Computed values

When NbTaLi₂O₆ in R3̄ is calculated with DFT (PBE), the hole conductivity effective mass (directional harmonic mean) is 1.792 mₑ.

When Al₄P₂AsSb in Pmm2 is calculated with GLLB-SC (remark: doubtful), the hole conductivity effective mass (directional harmonic mean) is 0.393 mₑ.

We ran DFT-LDA on AlSc₂YN₄ in Cm (-1.5% biaxial strain in the (100) plane) (remark: doubtful: the gap is so narrow that the bands may be inverted) and found that its hole conductivity effective mass (directional harmonic mean) is 0.526 mₑ.

When ordered ZnS₀.₅Te₀.₅ in P3m1 (+3.38% shear strain between [1-100] and [11-20]) is calculated with DFT-LDA (remark: doubtful: the gap is so narrow that the bands may be inverted), the hole conductivity effective mass (directional harmonic mean) is 0.206 mₑ.

We ran WC on Tl2SnCl6 in Fm-3m (remark: doubtful) and found that its hole conductivity effective mass (directional harmonic mean) is 1.576 mₑ.

We ran MS2 on Sn₄SSe₂Te in Pm and found that its hole conductivity effective mass (directional harmonic mean) is 0.754 mₑ.

We ran WC on GaIn₂Cu₃O₆ in P3̄m1 (remark: doubtful) and found that its hole conductivity effective mass (directional harmonic mean) is 2.947 mₑ.

We ran DFT-LDA on dilithium metasilicate (Li₂SiO₃) in Cmc2₁ (-1.2% biaxial strain in the (001) plane) and found that its hole conductivity effective mass (directional harmonic mean) is 2.476 mₑ.

When Ti₂La₃N₃O₄ in I4̄m2 is calculated with DFT (PBE), the hole conductivity effective mass (directional harmonic mean) is 0.601 mₑ.

When silver metaborate (AgBO₂) in I4̄2d is calculated with DFT (PBE) (remark: doubtful), the hole conductivity effective mass (directional harmonic mean) is 2.342 mₑ.

When Al₃In₂P₂As₃ in Imm2 (on the lattice of Ga2Al3P2As3) is calculated with DFT (PBEsol), the hole conductivity effective mass (directional harmonic mean) is 0.234 mₑ.

We ran DFT (PBE) on ordered Hf₀.₂₅Zr₀.₇₅O₂ in C222 (+2.25% biaxial strain in the (001) plane) (remark: doubtful) and found that its hole conductivity effective mass (directional harmonic mean) is 2.192 mₑ.

When AlBN2 in P3m1 (at 16 GPa) is calculated with DFT (PBE), the hole conductivity effective mass (directional harmonic mean) is 0.880 mₑ.

We ran DFT (PBE) on Pb₂GeSe₃ in P3m1 (P3m1 order with 33% unlike pairs) (remark: doubtful: the cells may differ in a second way, such as a distortion that only some of them made, so their differences needn't come from the stated change) and found that its hole conductivity effective mass (directional harmonic mean) is 0.153 mₑ and its total energy with respect to the P3̄m1 configuration with 33% unlike-atom pairs is -0.433 meV atom⁻¹.

When Rb4ZnHgCl8 in Pm is calculated with DFT (r2SCAN) (remark: doubtful), the hole conductivity effective mass (directional harmonic mean) is 1.369 mₑ.

When Al₃Y₂ScN₆ in P3m1 (on the lattice of ScIn2Al3N6) is calculated with DFT (PBEsol), the hole conductivity effective mass (directional harmonic mean) is 3.060 mₑ.

When chalcopyrite zinc silicon diarsenide (-2% biaxial strain in the (100) plane) is calculated with mBJ, the hole conductivity effective mass (directional harmonic mean) is 0.239 mₑ.

We ran DFT (PBE) on GeZrSi2O8 in I-4m2 and found that its hole conductivity effective mass (directional harmonic mean) is 1.992 mₑ.

When wurtzite AlN in P63mc is calculated with PBE+D2, the hole conductivity effective mass (directional harmonic mean) is 0.663 mₑ.

When SnSi₂O₆ in C222 is calculated with DFT (PBE) (remark: doubtful), the hole conductivity effective mass (directional harmonic mean) is 2.027 mₑ.

When ZnAu₂O₄ in I4₁/amd is calculated with revPBE+D3(BJ), the hole conductivity effective mass (directional harmonic mean) is 1.236 mₑ.

When cobalt sulfoantimonide (CoSbS) in P2₁3 (-1.5% uniaxial strain along [001]) is calculated with DFT (PBE) (remark: doubtful), the hole conductivity effective mass (directional harmonic mean) is 0.503 mₑ.

When Ga2AlAs3 in Cc is calculated with DFT (PBEsol), the hole conductivity effective mass (directional harmonic mean) is 0.127 mₑ and the energy relative to the Imm2 ordering is -0.011 meV atom⁻¹.

When ordered Zr₀.₅Ti₀.₅O₂ in P2/c (+2% biaxial strain in the (010) plane, other dimensions held) is calculated with BLYP (remark: doubtful), the hole conductivity effective mass (directional harmonic mean) is 1.780 mₑ.